Crystal & Case & Theory & Remark & Et − EV (+5/0, o-HfO2) [eV] & Et − EV (+5/-1, o-HfO2) [eV] \\
\hline
O vacancy with added N near the interface of orthorhombic HfO2(100) on amorphous SiO2 & 0.3 Å into the orthorhombic HfO2 from interface 1 & HISS & one site in one model; the defect moves or rebonds away from this site; includes a wider rearrangement of the stack; the same calculation in HSE06 missed its lab check & 2.71 & 2.74 \\